First-principles data

DFT (r2SCAN) predicts that P substituting for S in β-NaS (space group P63/mmc) (1 in 16) has a net spin moment of the cell of 1 μB and a largest spin moment on one atom of 0.279 μB.
DFT (PBEsol) predicts that a neutral Al-site vacancy in Al1 N4 Sc1 Y2 (space group R3m) (32-atom cell) (remark: doubtful: the moment doesn't fit the electron count, so bands are partly filled on this k-mesh) has a net spin moment of the cell of 1.72 μB and a largest spin moment on one atom of 0.207 μB.
DFT (PBEsol) predicts that O at the N position (next to 3 Al and 1 Ga) in Al1 Ga1 N2 (space group Pmn21) (1 in 16) has a net spin moment of the cell of 0.925 μB and a largest spin moment on one atom of 0.228 μB.
DFT (r2SCAN) predicts that a neutral Zn-site vacancy (site 2 of 2) in Al3 Ga1 O8 Zn2 (space group Cm) (28-atom cell) has a net spin moment of the cell of 2 μB and a largest spin moment on one atom of 0.330 μB.
RPBE predicts that a neutral Te-site vacancy (6-fold site) in a sheet of antimony(III) telluride (under -2% of biaxial strain in its plane, 45-atom cell) (remark: doubtful) has a net spin moment of the cell of 0.500 μB and a largest spin moment on one atom of 0.029 μB.
revPBE gives Mn on a lattice site in elemental silver (space group Fm-3m) (1 in 27) a net spin moment of the cell of 4.77 μB and a largest spin moment on one atom of 4.235 μB.
DFT (PBEsol) predicts that Br at the S position in a sheet of tungsten disulphide (1 in 24) (remark: doubtful: the moment doesn't fit the electron count, so bands are partly filled on this k-mesh) has a net spin moment of the cell of 0.555 μB and a largest spin moment on one atom of 0.076 μB.
DFT (PBEsol) predicts that a neutral W antisite on the Te site in a sheet of tungsten telluride (36-atom cell) has a net spin moment of the cell of 2 μB and a largest spin moment on one atom of 0.703 μB.
DFT-LDA predicts that a neutral Mg vacancy (site 2 of 2) in Mg3Zn2O5 (space group C2/m) (30-atom cell) (remark: doubtful: the moment doesn't fit the electron count, so bands are partly filled on this k-mesh) has a net spin moment of the cell of 0.769 μB and a largest spin moment on one atom of 0.060 μB.
revTPSS gives a neutral Cd-site vacancy (4-fold site) in Cd2 I1 P1 (space group P3m1) (36-atom cell) (remark: doubtful: the moment doesn't fit the electron count, so bands are partly filled on this k-mesh) a net spin moment of the cell of 1 μB and a largest spin moment on one atom of 0.372 μB.
r2SCAN+D4 gives Hg substituting for Au in RbAu (space group Pm-3m) (1 in 16) (remark: doubtful) a net spin moment of the cell of 0.248 μB and a largest spin moment on one atom of 0.028 μB.
DFT-LDA predicts that Ba at the Sr position in Fe1 La1 O6 Sr2 (space group R-3) (1 in 6) has a net spin moment of the cell of 9 μB and a largest spin moment on one atom of 2.407 μB.